Computed values

Formula, Case, Method, Remark, Result
amorphous InGaZnO4 of low density (5.24 g/cm³), "O atom (bonded to 1 In, 1 Ga and 1 Zn; 3.03 Å from the defect) at interstitial H (charge -1; as H on metal; nearest metals In at 1.8 Å, Zn at 2.7 Å, Zn at 2.7 Å, Ga at 2.9 Å and Ga at 3.3 Å)", LAK on r2SCAN geometries, such values missed their lab check; a learned potential made the glass; usually not the lowest form at this charge, ¹⁷O QCC (C_Q) 5.13 MHz
amorphous oxide with a metal composition of In:Ga:Zn = 4:2:3, "O atom (bonded to 2 In and 2 Ga; 3.57 Å from the defect) at an O vacancy holding two H (charge +2; as one H on metal and a hydroxyl; the missing O was bonded to 4 In; nearest metals In at 2.1 Å, In at 2.3 Å, In at 2.6 Å, In at 2.6 Å and In at 3.3 Å)", DFT-r2SCAN, such values missed their lab check; a learned potential made the glass, ¹⁷O QCC (C_Q) 1.98 MHz; EFG tensor asymmetry 0.83
amorphous oxide with a metal composition of In:Ga:Zn = 2:2:1, "O atom (bonded to 2 In and 1 Ga at 1.89 to 2.09 Å), defect-free, quenched sample 6", LAK on r2SCAN geometries, such values missed their lab check; a learned potential made the glass, ¹⁷O QCC (C_Q) 4.41 MHz
Ga2O3 (amorphous), "O atom (bonded to 3 Ga; 3.68 Å from the defect) at interstitial H (charge +1; as a hydroxyl; nearest metals Ga at 2.4 Å, Ga at 2.5 Å, Ga at 3.0 Å, Ga at 3.3 Å and Ga at 3.4 Å)", HSE06 on r2SCAN geometries, such values missed their lab check; a learned potential made the glass, ¹⁷O QCC (C_Q) 5.78 MHz